| crystal | symmetry | case | theory | adsorption energy of whole N2 in RPBE [eV] |
|---|---|---|---|---|
| rhombohedral CaEu<sub>2</sub>Ag<sub>2</sub> | R-3, no. 148 | (10-11) surface | RPBE | -1.16 |
| PrLi2Ge2 | I4/mmm | (001) slab | RPBE | -0.34 |